{"formula": "ordered WSe0.5Te1.5", "sg": "#6", "case": "+0.75% (001) biaxial strain", "xc": "r2SCAN+D3(BJ)", "longest distance from W to its first shell of neighbours [Å]": 2.856, "strain normal to the (001) plane [%]": -0.804}
{"formula": "Ta-W-Mo compound Ta3W2Mo3", "sg": "#44", "case": "+1% (010) biaxial strain", "xc": "r2SCAN", "longest distance from W to its first shell of neighbours [Å]": 3.234, "strain normal to the (010) plane [%]": -0.988}